First-principles data

r²SCAN run on Ga-Zn-O in the amorphous phase (Ga:Zn at. ratio 1:1), O atom (bonded to 2 Ga and 2 Zn; 2.72 Å from the defect) at an O vacancy holding one H (charge +1; as H on metal; the missing O was bonded to 3 Ga; nearest metals Ga at 1.7 Å, Ga at 2.0 Å, Ga at 2.7 Å, Zn at 3.2 Å and Zn at 3.2 Å) (remark: not checked against measurements; a learned potential made the glass; without the cell's charged background, about 0.2 eV higher per unit of positive charge; with the core hole its sign may differ) finished: O 1s binding energy shift in the initial-state approximation, relative to the O mean in the pristine film = 0.79 eV, initial-state chemical shift of the O 1s XPS binding energy from the same atom's defect-free value = 0.08 eV
r²SCAN run on melt-quenched amorphous InGaZnO₄ (quench rate 3 K/ps), O atom (bonded to 2 In and 2 Zn; 3.65 Å from the defect) at interstitial H (charge +1; as a hydroxyl; nearest metals Zn at 2.5 Å, In at 2.6 Å, Ga at 2.9 Å, Zn at 2.9 Å and Zn at 3.1 Å) (remark: not checked against measurements; a learned potential made the glass; includes a lasting rearrangement of the glass; without the cell's charged background, about 0.2 eV higher per unit of positive charge; with the core hole its sign may differ) finished: O 1s binding energy shift in the initial-state approximation, relative to the O mean in the pristine film = 0.43 eV, initial-state chemical shift of the O 1s XPS binding energy from the same atom's defect-free value = 0.09 eV